First-principles data

compound & symmetry & system & theory & remark & result \\
\hline
Y$_4$CS$_3$ & I4/mmm & - & r²SCAN & - & volume 20.2 Å³ per atom \\
WLuN$_3$ & P2$_1$/m & - & LDA & - & mean electron effective mass 0.40 electron masses \\
Ni$_2$Pt$_7$ & P$\bar{3}$1m & - & PET-OMat-S (machine-learned potential) & - & volume 14.7 Å³ per atom \\
NiPd$_2$Ge$_4$ & R$\bar{3}$m & - & r²SCAN & - & lowest optical phonon at the zone centre (negative if imaginary) 54.64 cm⁻¹ \\
Cu$_2$TiCaGe & I$\bar{4}$m2 & in the CaTiIr$_2$Ge lattice & r²SCAN & - & resistivity times mean free path, ρλ (along c) 79.55 10⁻¹⁶ Ω m² \\
PtRhMnSc & F$\bar{4}$3m & - & MS2 & - & density of states within about 0.2 eV of the Fermi level 0.409 states/eV per atom; mean Fermi velocity 4.394 10⁵ m/s; spin polarisation near the Fermi level 10.61 %; largest spin moment on one atom 4.051 μB \\
InNiBa & P6$_3$/mmc & - & r²SCAN & - & density of states within about 0.2 eV of the Fermi level 0.851 states/eV per atom; Drude plasma energy (mean over directions) 4.083 eV; Drude plasma energy (in the basal plane) 4.491 eV; Drude plasma energy (along c) 3.111 eV; resistivity times mean free path, ρλ (mean over directions) 16.00 10⁻¹⁶ Ω m²; resistivity times mean free path, ρλ (in the basal plane) 14.35 10⁻¹⁶ Ω m² \\
PbS & P21/m & - & LDA & - & lowest optical phonon at the zone centre (negative if imaginary) 35.61 cm⁻¹ \\
Sr2PI & P-3m1 & on the lattice of Ba2PI & PBEsol & - & calculated smallest direct gap 1.612 eV \\
AlGa$_5$P$_6$ & P3m1 & - & r2SCAN+rVV10 & - & calculated band gap 1.78 eV \\
AlZn$_4$Pt$_2$Si & P$\bar{6}$m2 & - & r²SCAN & - & lattice constant a 4.185 Å; lattice constant c 8.032 Å; density 9.632 g/cm³; mean distance to the nearest neighbour 2.525 Å \\
ordered MnCd$_{0.5}$Zn$_{0.5}$O$_2$ & I$\bar{4}$2m & - & r²SCAN & not the ground state & elastic constant C13 117.7 GPa; elastic constant C33 131.2 GPa; elastic constant C44 37.14 GPa; largest spin moment on one atom 4.191 μB; Poisson's ratio (Hill average) 0.414; longitudinal speed of sound in a polycrystal 5.397 km/s \\
ordered In$_{0.25}$Al$_{0.5}$Ga$_{0.25}$P & Pmm2 & - & PBEsol & - & volume 21.5 Å³ per atom \\
MgCs$_2$I$_2$Cl$_2$ & I4/mmm & - & PET-OMAD-S (machine-learned potential) & - & volume 35.7 Å³ per atom \\
Ti$_3$N$_4$ & C2/m & - & PET-OMAD-S (machine-learned potential) & - & volume 10.4 Å³ per atom \\
RuW & Pm$\bar{3}$m & - & LDA & doubtful & net magnetic moment 0.00 μB per atom \\